First-principles data

Task: estimate the PBEsol0 result for neutral antisite As on the Sb sublattice (AsSb) in Al4P2AsSb (No. 82) (40-atom cell).
Answer: calculated widest gap near the Fermi level 2.472 eV and calculated gap between filled and empty levels 2.472 eV

Q: What does r²SCAN give for Bi2In3Ba (No. 12)?
A: The density of states within about 0.4 eV of the Fermi level is 0.370 states/eV per atom.

Q: What does LDA give for Ta15PbBaO32 (No. 146) (remark: doubtful: it includes the strain energy of another functional's geometry)?
A: The formation energy is -3.03 eV/atom.

Q: What does GGA-PBEsol give for IrLi2Na2O4 (No. 12)?
A: The lowest optical phonon at the zone centre (negative if imaginary) is 154.0 cm⁻¹.